Simulation summary

Crystal & Space group & System & Functional & Remark & Conduction band minimum below the vacuum level [eV] \\
\hline
(100) CdK2SiTe4 surface & No. 121 & 4.2 Å film & LDA & - & 3.6 \\
CdZnS2 & Pmn21 & (100) surface, 5.9 Å film & PBEsol & - & 3.8 \\
F4In2Pb & No. 139 & free-standing 2D crystal, 4 layers & HISS+SOC & - & 3.5 \\
(110) cubic F2Hg surface & - & 21.5 Å film & HSE06 & - & 5.7 \\
Sn3ZnO4 & Amm2 & sheet, 3 layers & HSE06+D3 & doubtful & 2.4 \\
CdO & - & thin (110)-oriented layer, about 11 Å thick & MS0 & - & 4.5 \\
RbK2P & Fm-3m & (110) surface, 11.2 Å film & r2SCAN & - & 1.8 \\
GeSnTe2 & No. 26 & free-standing 2D crystal, 3 layers & LDA & doubtful & 3.6 \\